Calculated properties

MnCa₂I₆ (P-31m), 2D form, 2L by rVV10 → magnetic moment per atom 0.56 μ_B/atom
Ra2PbTeO6 (Fm-3m), (110) surface, 9.2 Å film by HISS → IP 5.53 eV
Ni₂Co₅, (001)-oriented film, thickness ≈ 11 Å, indexed as {210} in the underlying cubic cell, Fe substituted for the outermost Co by DFT-HSE06 (remark: doubtful: the run may have ended in a false, metastable or unconverged electronic or spin state) → average DOS within approximately ±0.2 eV of the Fermi level 0.216 states/eV per atom, degree of spin polarisation around EF -11.05 %, largest local spin magnetic moment μ_spin 3.449 Bohr magnetons
Al₄Zn₄Mg₅ (I4/m), (101) slab, film thickness 7.6 Å by DFT-HSE06 → calculated electronic band gap 0.00 eV
Cd₂Pb₄S₃Se₃ (C2/m) by DFT-PBEsol → lowest optical-branch frequency at the BZ center (negative for an imaginary mode) -34.51 cm-1
SnPb₅S₂Te₄ (Pm) by r²SCAN-L → calculated largest eigenvalue gap in the neighborhood of the Fermi level 0.732 eV, calculated HOMO-LUMO energy gap ΔEHL 0.732 eV
GaInNi₄Zr₂ (P-3m1), (10-10) slab, film thickness 7.2 Å by DFT-r2SCAN → surface energy 2.23 J m⁻²
Al₂Ga₂PAs₃ (Cm) by SCAN → calculated largest eigenvalue gap in the neighborhood of the Fermi level 1.638 eV, calculated HOMO-LUMO energy gap ΔEHL 1.638 eV
KAlS2 (C2/c) by DFT-PBEsol → volume 26.1 A^3/atom
ordered TlTe₀.₅S₁.₅ (Pnma), Zn_Tl, substituted fraction x = 1/8 by DFT-HSE06 (remark: doubtful: the k-mesh, or the interpolation on it, may be too coarse) → M_tot per cell 0.000 Bohr magnetons, largest local spin magnetic moment μ_spin 0.000 Bohr magnetons
Cu₄NiPtCo₂ (P3m1), (11-20) slab, film thickness 6.4 Å by optB88-vdW → average DOS within approximately ±0.2 eV of the Fermi level 1.025 states/eV per atom, degree of spin polarisation around EF -53.92 %, largest local spin magnetic moment μ_spin 1.853 Bohr magnetons
MoW₃S₄Te₄ (Cm), 2D form, 1 layer thick by r²SCAN+rVV10 → EA 3.82 eV
In₂PdLa (Cmcm) by r²SCAN+D3(BJ)+SOC → average DOS within approximately ±0.2 eV of the Fermi level 0.688 states/eV per atom
Zn₅Hg₃S₇Se (P3m1), Va_Zn⁰ (site 5 of 5), simulation box of 48 atoms by r²SCAN+D3(BJ)-ATM (remark: doubtful: the moment doesn't fit the electron count, so bands are partly filled on this k-mesh) → calculated largest eigenvalue gap in the neighborhood of the Fermi level 0.963 eV, calculated HOMO-LUMO energy gap ΔEHL 0.000 eV
NiCuAl2 (R3m), (11-20) surface, 8.2 Å film by DFT-r2SCAN → average DOS within approximately ±0.2 eV of the Fermi level 0.522 states/eV per atom
NaKRbSb (F-43m) by WC → average electron effective mass 0.09 m₀
Al₂AgMn (P4/mmm), Cu_Mn, substituted fraction x = 1/8 by DFT-r2SCAN → average DOS within approximately ±0.4 eV of the Fermi level 0.322 states/eV per atom, degree of spin polarisation around EF -10.68 %, M_tot per cell 20.2 Bohr magnetons, largest local spin magnetic moment μ_spin 3.194 Bohr magnetons
SnCuZr (Pnma) by DFT-r2SCAN → average DOS within approximately ±0.4 eV of the Fermi level 0.420 states/eV per atom
V7Rh (I4/mmm), (100) surface, 6.3 Å film by DFT-HSE06 → average DOS within approximately ±0.2 eV of the Fermi level 0.864 states/eV per atom
CoZrSi₂ (Immm), Hf_Zr (14-fold site), substituted fraction x = 1/8 by TM → average DOS within approximately ±0.4 eV of the Fermi level 0.370 states/eV per atom
Zn₃Au₂PdZr₃ (P-62m) by MACE-MPA-0 (machine-learned potential) → Hill-averaged shear modulus GH 34.82 GPa, polycrystalline Young's modulus (Hill) 95.05 GPa, elastic stiffness c11 185.6 GPa, elastic stiffness c12 94.33 GPa, elastic stiffness c13 108.2 GPa, elastic stiffness c33 112.2 GPa
Sn₄Ag₃ (C2/m), (001) slab, film thickness 5.5 Å by r²SCAN+SOC → average DOS within approximately ±0.2 eV of the Fermi level 0.502 states/eV per atom
PdTiZr (P4/nmm), (001) slab, film thickness 10.5 Å by DFT-r2SCAN → work function φ 4.16 eV
ZnAu₅Sr (I-4m2) by DFT-PBEsol → K0 113 GPa
Pb3S2Br2 (C2/m) by MACE-MPA-0 (machine-learned potential) → Hill-averaged shear modulus GH 6.42 GPa, polycrystalline Young's modulus (Hill) 16.68 GPa, VRH Poisson's ratio 0.300, polycrystalline longitudinal sound velocity 1.977 km/s, polycrystalline transverse sound velocity 1.058 km/s, θD from elastic constants 107.6 K
SnTaTi, (001)-oriented film, t ≈ 7 Å, outermost Sn atoms replaced with Sb by DFT-r2SCAN → work function φ 3.47 eV
Co3Cu2Al8 (Cmmm), (110) surface, 13.1 Å film by DFT-HSE06 → calculated electronic band gap 0.00 eV
scandium orthotantalate (Pmn2₁) by DFT-r2SCAN (remark: doubtful) → direction-averaged hole mass mh (harmonic mean) 4.165 m₀
Fe₄MnB₂P (Fmmm), Re_Mn, substituted fraction x = 1/4 by DFT-PBEsol → substitution energy 1.60 eV
Ni₅V (C2/m) by HISS → calculated electronic band gap 0.00 eV
Sc₄CN (C2/m), (010) slab, film thickness 6.5 Å by MACE-MPA-0 (machine-learned potential) → surface energy 1.55 J m⁻²
cubic CaZrF6 (Fm-3m), (110) surface, 12.0 Å film by r²SCAN+D3(BJ) → surface energy 0.63 J m⁻²